Simulation summary

* (201)-oriented VO surface (Pmmn): r²SCAN surface energy γ 1.91 J/m^2
* (001)-oriented Y<sub>2</sub>Ge<sub>2</sub>O<sub>7</sub> surface (P-1): r²SCAN surface energy γ 0.72 J/m^2
* (110)-oriented bcc Hf surface: r²SCAN (remark: perhaps lowered by a distortion) surface energy γ 1.81 J/m^2
* (103)-oriented Mg<sub>2</sub>CdZnSe<sub>4</sub> surface (I-42m): r2SCAN+rVV10 surface energy γ 0.71 J/m^2
* (100)-oriented TlV<sub>3</sub>O<sub>9</sub> surface (C2/c): r²SCAN surface energy γ 0.59 J/m^2
* (201)-oriented LaIr<sub>2</sub>Ge<sub>2</sub> surface (P4/nmm): r²SCAN surface energy γ 1.43 J/m^2
* (100)-oriented ScTi<sub>3</sub>N<sub>4</sub> surface (Pm-3m): r²SCAN surface energy γ 1.38 J/m^2
* (150)-oriented MgGaF<sub>5</sub> surface (C222<sub>1</sub>): r²SCAN surface energy γ 0.78 J/m^2
* (20-1)-oriented Mg<sub>2</sub>C<sub>3</sub> surface (C2/m): r²SCAN surface energy γ 0.89 J/m^2
* (10-11)-oriented Ba<sub>2</sub>Mn<sub>2</sub>Bi<sub>2</sub>O surface (P6<sub>3</sub>/mmc): r2SCAN+rVV10 surface energy γ 0.85 J/m^2
* (210)-oriented TiSn<sub>2</sub>O<sub>6</sub> surface (P4<sub>2</sub>/mnm): r²SCAN (remark: may be polar) surface energy γ 1.40 J/m^2
* Bi6MoO12 (R-3), (21-31) surface: r²SCAN (remark: perhaps lowered by a distortion) surface energy γ 0.42 J/m^2
* (111)-oriented TaNi<sub>4</sub>Al<sub>3</sub> surface (Im-3m), treated as non-magnetic: r²SCAN surface energy γ 2.16 J/m^2
* BiIrTe (P213), (110) surface: r²SCAN surface energy γ 1.15 J/m^2
* (151)-oriented TiCu<sub>3</sub>Zn surface (Cmcm): r²SCAN surface energy γ 1.84 J/m^2
* (311)-oriented VCo surface (Fd-3m): r²SCAN surface energy γ 2.68 J/m^2